Computed values

compound, case, functional, remark, ⁴⁷Ti anisotropic hyperfine coupling b (A∥ = a + 2b) [MHz]
rutile (titanium(IV) oxide), "Mg_Ti–V_O pair, charge -1, spin 1/2, about C1 symmetry, nucleus: Ti with 6 O at 1.97 to 2.05 Å, with the most spin", PBEsol on HSE06 geometries, "hardly checked against measurements for such a metal; the orbital term is left out, and may be large", 6.51